First-principles data

1. MgSi2O5 (space group Cmcm): SevenNet-l3i5 (machine-learned potential) lowest optical phonon at the zone centre (negative if imaginary) 146.1 cm⁻¹